First-principles data

MgZnO2 (Pmc2_1, #26), point defect N_O, ordered alloy, 2a site coordinated by 2 Mg and 2 Zn at an average distance of 1.98 Å | r2SCAN (remark: the spin is unsure) | local moment on the N atom (charge 0, in its PAW sphere) 0.52 μB